First-principles data

H-covered Si(111), reaction BCl3(g) + H* → BCl2* + HCl(g) (exchange with a surface group; the two bonds swap partners) at a surface Si atom, 1.15 nm² cell
functional: HSE06-D3(BJ)//r2SCAN+rVV10
remark: not checked against measurements
reactant E_ad (negative for exothermic adsorption): -0.34 eV
final-state energy with the by-product desorbed, referenced to the isolated reactants: 0.47 eV
energy of reaction with all products still adsorbed, relative to the isolated reactants: 0.27 eV
E_des of the gas-phase product: 0.20 eV

amorphous SiO2 with a surface OH density of 4.1 nm⁻², etch step (*O)2SiF2 + H2S(g) → (*O)SiF2(SH) + *OH (H2S breaking the Si-O back bond; once the site has reacted with 1 HF), Si site with initial bond lengths Si-F 1.57, 1.58 Å and Si-O 1.60, 1.61 Å, breaking the 1.61 Å bond, 1.45 nm² cell
functional: HSE06-D3(BJ)//r2SCAN+rVV10
remark: not checked against measurements; one patch of a glass that a learned potential made; one site of one small amorphous model; the surface is metastable, as it has a lower form
initial-state adsorption energy E_ad (negative for binding): -0.44 eV
reaction energy ΔE_r (product relative to isolated reactants): 0.25 eV
ΔE_r for the best of the sites examined (separated reactants to product): 0.14 eV